First-principles data

lanthanum iron iridium silicide (La2FeIr4Si3) [P-4m2]
functional: optB86b-vdW
remark: not the ground state
density of electronic states g(E) within roughly 0.2 eV on either side of the Fermi level: 0.528 states/eV per atom
degree of spin polarisation around EF: -1.91 %
largest on-site spin moment: 2.288 Bohr magnetons

Zr5Mn3 [P4/mmm]
functional: r2SCAN meta-GGA
density of electronic states g(E) within roughly 0.2 eV on either side of the Fermi level: 1.027 states/eV per atom

ordered FeSi0.25Ge0.75 [Im-3m]
functional: DFT (PBEsol)
remark: doubtful
density of electronic states g(E) within roughly 0.2 eV on either side of the Fermi level: 0.398 states/eV per atom

intermetallic FeRhPtNi [Pmmm]
functional: WC
density of electronic states g(E) within roughly 0.2 eV on either side of the Fermi level: 0.843 states/eV per atom
average Fermi velocity: 3.311 10⁵ m/s
degree of spin polarisation around EF: 9.87 %
largest on-site spin moment: 3.044 Bohr magnetons